When a lanthanum substitutional on scandium in hexagonal delafossite ScCuO<sub>2</sub> (1 of 8 replaced) is calculated with DFT-HSE06 (remark: doubtful: two programs disagree under PBEsol), the substitution energy is 1.66 eV.

We ran r²SCAN+SOC on a zinc substitutional on bismuth in Fr<sub>2</sub>AgBiCl<sub>6</sub> (No. 225) (1 of 4 replaced) (remark: doubtful: a reported test of magnetic order or of stability may not show what is said of it) and found that its substitution energy is 0.29 eV.

When a tin substitutional on vanadium in VTe<sub>2</sub> (No. 164) (1 of 9 replaced) is calculated with r²SCAN+rVV10 (remark: doubtful: it includes the strain energy of another functional's geometry), the substitution energy is 0.85 eV.

We ran r²SCAN+SOC on Pt substituting for Ru in RuO2 (Pa-3) (1 in 8) and found that its substitution energy is 1.51 eV.

When a zinc substitutional on silicon in Sc<sub>4</sub>SiAsS<sub>2</sub> (No. 10) (1 of 4 replaced) is calculated with DFT-PBEsol, the substitution energy is 1.26 eV.

When an indium substitutional on gold (next to 6 Sb) in Au<sub>4</sub>GeSb<sub>3</sub> (No. 221) (1 of 16 replaced) is calculated with DFT-HSE06, the substitution energy is -0.08 eV.

When a tin substitutional on gallium (site 2 of 3) in Ag<sub>3</sub>Ga<sub>2</sub>AlSe<sub>6</sub> (No. 82) (1 of 4 replaced) is calculated with DFT-PBEsol, the substitution energy is 1.21 eV.

We ran DFT-r2SCAN on Ir substituting for Co in MnCoGa2 (P4/mmm) (1 in 8) (remark: doubtful) and found that its substitution energy is -0.36 eV.

We ran DFT-PBEsol on a bromine substitutional on phosphorus in chalcopyrite-type ZnSiP<sub>2</sub> (1 of 16 replaced) and found that its substitution energy is 1.78 eV.

When an aluminum substitutional on silicon in Pt<sub>5</sub>AgSi (No. 123) (1 of 4 replaced) is calculated with rMS-RPBEl (remark: doubtful: it includes the strain energy of another functional's geometry), the substitution energy is 0.37 eV.

We ran DFT-PBEsol on Ti substituting for In (next to 3 As and 1 Sb) in In8As7Sb (P-4m2) (1 in 16) and found that its substitution energy is 0.42 eV.

When a bismuth substitutional on tantalum (site 1 of 2) in Ta<sub>2</sub>TiSiC<sub>4</sub> (No. 156) (1 of 8 replaced) is calculated with AM05 (remark: doubtful: it includes the strain energy of another functional's geometry), the substitution energy is 4.20 eV.

When a cadmium substitutional on niobium in A15 Nb<sub>3</sub>Al (1 of 24 replaced) is calculated with r²SCAN+SOC (remark: doubtful: it includes the strain energy of another functional's geometry), the substitution energy is 0.31 eV.

When a nickel substitutional on platinum in pyrite PtP<sub>2</sub> (1 of 8 replaced) is calculated with WC (remark: doubtful: it includes the strain energy of another functional's geometry), the substitution energy is 1.08 eV.

When a tantalum substitutional on iron (12-fold site) in Fe<sub>3</sub>Al<sub>2</sub>Si<sub>3</sub> (No. 2) (1 of 12 replaced) is calculated with MACE-MPA-0 (machine-learned potential), the substitution energy is 2.37 eV.

We ran GAM on a gallium substitutional on tantalum in perovskite KTaO<sub>3</sub> (1 of 8 replaced) and found that its substitution energy is 6.69 eV.